Simulation summary

Compound  Symmetry  System  Method  Calculated largest gap near EF [eV]  Calculated energy gap between occupied and unoccupied states [eV]
trigonal Be4CdZn3Te8  P3m1, trigonal  Bi replacing Zn (Bi_Zn) (site 2 of 3), dopant: Bi, 11.1%  HSE  1.560  0.000